Simulation summary

r²SCAN run on O vacancy with added NH near the interface of HfO2/SiO2 on Si(001), 0.1 Å into the amorphous SiO2 from interface 1, the upper (001) face of Si against SiO2 (remark: one site in one model; not checked against measurements) finished: NH binding energy (positive = bound) vs. the free radical, charge state 0 before and after = 5.36 eV, binding energy of NH (positive for bound) referenced to the free NH radical, EF at the valence-band maximum of Si = 5.36 eV, binding energy (positive if bound) relative to a free NH radical, Fermi level at mid-gap of Si = 5.36 eV, energy to remove the bound NH as a free radical, with EF at the CBM of Si = 5.36 eV
HISS run on a regular As-As bond with added NH near the interface of Al2O3 on As-terminated GaAs(001), 1.0 Å into the GaAs from interface 1, the upper As-terminated (001) face of GaAs against Al2O3 (remark: one site in one model; a lower structure may be missing; the passivant doesn't stay bonded at the defect; the defect moves or rebonds away from this site; not checked against measurements) finished: NH binding energy (positive = bound) vs. the free radical, charge state 0 before and after = 3.33 eV
HSE06+D3(BJ) run on NH-decorated S vacancy near the interface of amorphous Al₂O₃ on a MoS₂ monolayer, 1.5 Å into the monolayer MoS2 from interface 1 (remark: one site in one model; not checked against measurements) finished: NH binding energy (positive = bound) vs. the free radical, charge state 0 before and after = 6.56 eV, binding energy (positive if bound) relative to a free NH radical (Fermi level at mid-gap of monolayer MoS2) = 6.56 eV, binding energy (positive if bound) relative to a free NH radical (Fermi level at the CBM of monolayer MoS2) = 5.77 eV